CHOH* on CH3C-precovered Ir(111), 5.8 CH3C nm⁻², lateral cell area: 1.03 nm²; r2SCAN+rVV10//rev-vdW-DF2 (remark: the same calculation in rev-vdW-DF2 missed its lab check on clean surfaces); ΔE_form with CH4, H2O and H2 gases as the energy reference 1.26 eV; change in E_ads with respect to the pristine surface (positive = less strongly bound) 0.29 eV
Al(CH3CH(CH2)CH3)2 on Al-terminated Ni2Al3(10-11); r2SCAN+rVV10//rev-vdW-DF2 (remark: the same calculation in rev-vdW-DF2 missed its lab check); reaction energy of formation from solid aluminum, gaseous CH4 and gaseous H2 4.45 eV
(O2)_i in a-InZnO (In:Zn = 1:2), average over void-adjacent sites, E_F = E_C, referenced to gas-phase O2; DD-PBE0 (remark: a learned potential made the glass; not checked against measurements, and a related check on crystals missed; without dispersion); defect formation energy, q = 0 1.52 eV
a Si vacancy near the interface of SiO2 on the polar faces of 4H-SiC (model 4), 1.3 Å into the 4H-SiC from interface 2, the C face, (000-1), of 4H-SiC against SiO2, at a site bonded to 4 C, Fermi level at the VBM of 4H-SiC, against Si; HISS (remark: one site in one model; the defect moves or rebonds away from this site; includes a wider rearrangement of the stack; its rebonding leaves an atom further out short of a bond; not checked against measurements); formation energy (q = 0) 4.45 eV
atomic H adsorbed on Ni/Si-terminated NiSi(111) precovered with 1.9 Me-amd per nm², 1.54 nm² cell, Me-amd: N,N'-dimethylacetamidinate; rev-vdW-DF2 (remark: this method missed its lab check on clean surfaces; the search may have missed a lower arrangement of the layer); E_f [reference species: H2(g)] -0.55 eV
AlI4 adsorbed on Al/Cu-terminated η2-CuAl(001) (axes b < c < a); r2SCAN+rVV10//rev-vdW-DF2 (remark: the same calculation in rev-vdW-DF2 missed its lab check; some starts fell apart, so it may be short-lived); reaction energy of formation from solid aluminum, gaseous HI and gaseous H2 -7.26 eV
HCOO* on Ru(10-15) bearing 2.4 pre-adsorbed N,N′-dimethylacetamidinate (Me-amd) ligands per nm², 1.69 nm² cell, Me-amd: N,N'-dimethylacetamidinate; optB88-vdW//rev-vdW-DF2 (remark: the same calculation in rev-vdW-DF2 missed its lab check on clean surfaces); ΔE_form with H2O, CH4 and H2 gases as the energy reference 0.37 eV
atomic P adsorbed on Si-terminated Mo5Si3(110); r2SCAN+rVV10//rev-vdW-DF2 (remark: the same calculation in rev-vdW-DF2 missed its lab check); reaction energy of formation from gaseous PH3 and gaseous H2 -1.36 eV
Rh(cod)Cp adsorbed on Rh(111) precovered with 7.6 CO per nm², 1.57 nm² cell, cod: 1,5-cyclooctadiene; RPBE//rev-vdW-DF2 (remark: the same calculation in rev-vdW-DF2 missed its lab check on clean surfaces); formation energy (against Rh(cod)Cp(g)) 0.12 eV; change in E_ads with respect to the pristine surface (positive = less strongly bound) -0.06 eV
Ti(CH2)(CH3) adsorbed on Si/Ti-terminated C54-TiSi2(131) (axes a < b < c); rev-vdW-DF2 (remark: this method missed its lab check); reaction energy of formation from solid titanium, gaseous CH4 and gaseous H2 0.02 eV
Cl-covered (7.7 atoms/nm²), Al/Co-terminated CoAl(110) surface with one H adatom added, lateral cell area: 0.91 nm²; rev-vdW-DF2 (remark: this method missed its lab check on clean surfaces); E_f [reference species: H2(g)] -0.50 eV; change in E_ads with respect to the pristine surface (positive = less strongly bound) 0.24 eV
AlH(CH3)* on Al/Rh-terminated RhAl(110) precovered with 3.0 PF3/nm², lateral cell area: 1.01 nm²; rev-vdW-DF2 (remark: this method missed its lab check on clean surfaces; a bond is so stretched that an adsorbate may be little more than its pieces); formation energy using bulk aluminum and the gas-phase CH4 molecule as references -1.30 eV; change in E_ads with respect to the pristine surface (positive = less strongly bound) 0.06 eV
interstitial H near the interface of pseudomorphic In0.5Ga0.5P on GaAs(001), 0.4 Å into the GaAs from interface 1, bonded to 1 P at charge +1, bonded to 1 Ga at charge -1, Fermi level at the VBM of GaAs, against H2 molecules; HISS (remark: one site in one model; its depth differs with its charge; not checked against measurements); formation energy (q = -1) 2.57 eV
a-La2O3/a-HfO2 interface with a nearby oxygen vacancy, interface 1, depth 0.5 Å into a-La2O3, CN(Hf) = 1, CN(La) = 3, Fermi energy at the a-La2O3 VBM, molecular O2 as reference; r2SCAN (remark: one site in one model; not checked against measurements); formation energy (q = +1) 3.64 eV; formation energy (q = 0) 6.70 eV; formation energy (q = -1) 10.21 eV; formation energy (q = -2) 14.06 eV
Al(C2H5)3Cl adsorbed on Al/Cu-terminated θ-CuAl2(101); optB88-vdW//rev-vdW-DF2 (remark: the same calculation in rev-vdW-DF2 missed its lab check); ΔE_f [Al(s), CH4(g), HCl(g), H2(g) reference] 1.61 eV
CH2 adsorbed on Mo(110) precovered with 2.9 (CH3)3CN per nm², 1.75 nm² cell; optB88-vdW//rev-vdW-DF2 (remark: the same calculation in rev-vdW-DF2 missed its lab check on clean surfaces); reaction energy of formation from gaseous CH4 and gaseous H2 0.40 eV
near-interface hydrogen interstitial in HfO2/SiO2/strained Si0.75Ge0.25(001) (lattice-matched in plane to Si), 3.7 Å into the Si0.75Ge0.25 from interface 1, the upper (001) face of Si0.75Ge0.25 against SiO2, bonded to 2 Si at charge +1, bonded to 1 Si at charge -1, Fermi level at the VBM of Si0.75Ge0.25, against H2 molecules; r2SCAN (remark: one site in one model; not checked against measurements); formation energy (q = +1) 1.18 eV; formation energy (q = 0) 1.44 eV; formation energy (q = -1) 1.88 eV
atomic H adsorbed on Ru/Si-terminated CsCl-type RuSi(110) precovered with 6.2 P per nm², 0.97 nm² cell; rev-vdW-DF2 (remark: this method missed its lab check on clean surfaces); E_f [reference species: H2(g)] -0.06 eV; change in E_ads with respect to the pristine surface (positive = less strongly bound) 0.16 eV
Hf(HCl)(NH)Cl adsorbed on the Hf/N termination of HfN(100); r2SCAN+rVV10//rev-vdW-DF2 (remark: the same calculation in rev-vdW-DF2 missed its lab check); ΔE_f [Hf(s), HCl(g), NH3(g), H2(g) reference] -4.19 eV
interstitial H near the interface of pseudomorphic Al0.5Ga0.5N on GaN(0001), 6.3 Å into the Al0.5Ga0.5N from interface 1, the Ga face, (0001), of GaN against Al0.5Ga0.5N, bonded to 1 Ga + 1 N at charge +1, bonded to 2 Al + 1 Ga at charge -1, Fermi level at the VBM of GaN, against H2 molecules; HISS (remark: one site in one model; the H stays a proton, with its electrons on the stack's own atoms; not checked against measurements); formation energy (q = 0) 2.98 eV